[r2SCAN] L12-ordered Cu3Ag (remark: doubtful): average Fermi velocity = 8.981 10⁵ m/s
[PBEsol] tetragonal potassium azide in I4/mcm, uniaxial [100] strain of -1%: lowest Γ-point phonon frequency excluding acoustic modes (imaginary reported as negative) = 93.84 cm^-1, ε∞ (isotropic average) = 2.609, direction-averaged n(0) = 1.615; vs measured: unstrained KN3 (I4/mcm): electronic permittivity = 2.3
[MN15-L] niobium molybdenum selenide NbMo3Se8 in P-6m2: electronic DOS in a window of about ±0.4 eV centered on the Fermi energy = 0.216 states/eV per atom
[BEEF-vdW] MgGa2GeN4 in I-42m: Debye temperature ΘD from the average sound velocity = 619.0 K
[r2SCAN] strontium titanium tin oxide Sr2Ti2SnO8 in C2/m: volume per atom = 13.9 Å^3/atom
[PET-MAD-S 1.6 (machine-learned potential)] niobium zirconium carbide NbZrC in P3m1: volume per atom = 15.6 Å^3/atom
[HSE06] AuMgCuZn in F-43m: theoretical band-gap energy = 0.00 eV
[PBEsol] MgGa2HfO6 in R3, -2.4% uniaxial strain along [11-20] (remark: without LO-TO splitting): top zone-centre optical mode = 680 cm^-1